r2SCAN meta-GGA gives the (110) surface plane of RuIrGa3 (I4mm) a surface energy of 1.25 J/m².
r2SCAN meta-GGA gives NaHfW3Si8N16 (P-6m2) a density of 5.98 g/cm³, an energy above competing phases of 69 meV/atom, a cohesive energy of 6.13 eV/atom and a states at Fermi level of 0.17 per eV per atom.
HSE06 hybrid DFT predicts that BiMg2GaO6 (R3) has a net magnetic moment of 0.00 μB per atom.
RPBE predicts that the (001) surface plane of Ba8Bi2O11 (P-1) has an adsorption energy of H by RPBE of 0.03 eV.
r2SCAN meta-GGA predicts that CsAlTh2Ti2O10 (P2_1/c) has a shear modulus of 55 GPa and a Young's modulus of 138 GPa.
r2SCAN meta-GGA gives GaAlAs2O8 (P-1) a density of 5.71 g/cm³, an energy above competing phases of 38 meV/atom and a cohesive energy of 4.78 eV/atom.
r2SCAN meta-GGA predicts that CaTi4Sn3O12 (R-3) has a formation energy of -2.71 eV per atom.
r2SCAN meta-GGA gives Ca2YMoO5N (Cmc2_1) a net magnetic moment of 0.00 μB per atom.
r2SCAN+U, scaled to measurement gives MgB3O3(OH)5·5H2O (P-1) an energy of Mn²⁺'s emission from r2SCAN+U of 1.62 eV.
r2SCAN meta-GGA gives Pb2Ni2O7 (Fd-3m) a computed band gap of 0.00 eV.
HSE06 with spin-orbit coupling predicts that lead sesquioxide (P2_1/c) has a computed band gap of 1.83 eV.
r2SCAN meta-GGA gives the (10-1) surface plane of Sc4SiTe3 (P2/c) a surface energy of 0.53 J/m².
HSE06 hybrid DFT gives Rb2Ce2Ti3O10 (Cmce) a volume of 13.6 Å³ per atom.
r2SCAN meta-GGA gives TiNi2Hg3 (Fd-3m) a density of 12.89 g/cm³, an energy above competing phases of 152 meV/atom, a cohesive energy of 2.64 eV/atom and a states at Fermi level of 0.41 per eV per atom.
r2SCAN+rVV10 gives (COS)(CO2)7 (P21) a computed band gap of 5.41 eV.
r2SCAN meta-GGA gives Zr3CN2 (P6_3/mmc) a bulk modulus of 252 GPa.